DFT-PBEsol predicts that polar orthorhombic (Pca21) ZrO2 with Ba on 3.12% of the cation sites and compensating vacancies on 1.56% of the O sites ((111) film at -3% biaxial strain, one quasi-random Zr31BaO63 cell) (remark: not checked against measurements) has a tr(ε^S)/3 (static, relative) of 25.7, a static relative permittivity εr along the film normal at constant strain of 27.5, a mean optical dielectric constant of 5.51, an ε11^S (static, a = long axis) of 21.5, a static dielectric tensor component ε22 at constant strain of 25.5 and an εc at fixed strain (static, polar axis) of 30.0. r2SCAN+rVV10 with PBEsol's Born charges and ε∞ gives rutile TiO2 with 1 Y for Ti and 1 F for O in 8 formula units (lowest arrangement found, stress-free, space group Cm, the ideal rutile cell's axes a ≤ b, single domain at 0 K and fixed strain) (remark: this method missed its lab check; undoped rutile TiO2 comes out much too soft) an orientationally averaged static dielectric constant of 65.1, a static κ along the a axis of 66.3, a b-axis static k value of 66.3 and a static εr along c of 62.6. DFT (LDA) gives Mg-substituted anatase TiO2 with 1 Mg on the Ti sublattice and 1 vacancy on the O sublattice per 8 f.u. (minimum-energy arrangement among those tried, cell and ions relaxed to zero stress, Cm, a ≤ b along the undistorted anatase axes, single-domain state, fixed cell, 0 K) (remark: the same calculation in r2SCAN+rVV10 missed its lab check; the anatase cell is probably only metastable; the cell is polar, so this may be a frozen ferroelectric's response) an orientationally averaged static dielectric constant of 43.7, a static κ along the a axis of 35.0, a b-axis static k value of 76.8 and a static εr along c of 19.3. DFT (LDA) predicts that Sr-doped tetragonal (P42/nmc) HfO2 with Sr on 3.12% of cation sites and compensating vacancies on 1.56% of O sites (in-plane lattice fixed to the polar phase's (111) plane at +3% biaxial strain, most stable orientation of this phase, one Hf31SrO63 special quasirandom structure) (remark: the same calculation in r2SCAN+rVV10 missed its lab check; the tetragonal cell is distorted, and is tetragonal only on average) has a tr(ε^S)/3 (static, relative) of 25.5, an out-of-plane static permittivity at fixed strain, fourfold axis about 55° from the film normal of 21.6, a lowest principal low-frequency permittivity at constant strain, electronic plus ionic of 20.7, an intermediate principal static dielectric constant (strain-clamped) of 25.6 and a highest principal component of the static clamped-strain permittivity of 30.2.